Task: estimate the LDA+U result for CoFeBi2O8 [Cmmm].
Answer: near-Fermi-level density of states (DOS, window half-width ≈ 0.4 eV) 0.223 states/eV per atom, spin polarization near the Fermi level 29.70 % and largest local spin magnetic moment μ_spin 3.952 μB